First-principles data

When W_5 on NH-terminated TiN(111), NH filling every site of the next N layer (lowest-energy structure found, unreacted with the surface) is calculated with PBEsol (remark: the same calculation in r2SCAN+rVV10 missed its lab check; rests on an intact structure that is metastable against reacting with the surface; an idealized termination), the binding energy per atom against isolated adatoms (positive if bound) is 0.78 eV, the energy per atom relative to the bulk metal is 2.88 eV, the binding energy per atom against free atoms (positive if bound) is 6.27 eV and the energy to split into adsorbed clusters of 3 and 2 atoms is 1.86 eV.
When Mo_4 supported on α-cristobalite SiO₂(101) at a surface NH₂ coverage of 4.9 nm⁻² (lowest-energy structure found, unreacted with the surface) is calculated with PBEsol (remark: the same calculation in r2SCAN+rVV10 missed its lab check; the surface is metastable, as it has a lower form), the binding energy per atom against isolated adatoms (positive if bound) is 3.35 eV, the energy per atom relative to the bulk metal is 3.36 eV, the binding energy per atom against free atoms (positive if bound) is 3.76 eV and the energy to split into adsorbed clusters of 2 and 2 atoms is 3.04 eV.
We ran HSE06+D3(BJ)//r2SCAN+rVV10 on In4 cluster on H-terminated Si(111) (one H per top Si atom) (lowest-energy structure found, unreacted with the surface) (remark: the same calculation in r2SCAN+rVV10 missed its lab check; a larger cell may hold a lower, longer shape; rests on an intact structure that is metastable against reacting with the surface; the program warned about an electronic state) and found that its binding energy per atom against isolated adatoms (positive if bound) is 0.58 eV.